Within PBEsol, Zn on Si's site in 3C-SiC (F-43m) (charge -2) is found to have a distance from Zn to C (the 4 nearest C) of 2.02 Å and a stretching force constant between Zn and C (the 4 nearest C) of 6.4 eV/Å².
Within r2SCAN, zinc at an interstitial site (Zn_i) in cubic C (Fd-3m) (neutral) is found to have a distance from Zn to C (the nearest C) of 1.72 Å, a stretching force constant between Zn and C (the nearest C) of 26.9 eV/Å², a distance from Zn to C (the 2nd nearest C) of 1.75 Å, a stretching force constant between Zn and C (the 2nd nearest C) of 28.2 eV/Å², a distance from Zn to C (the 3rd to 4th nearest C) of 1.80 Å and a stretching force constant between Zn and C (the 3rd to 4th nearest C) of 21.5 eV/Å².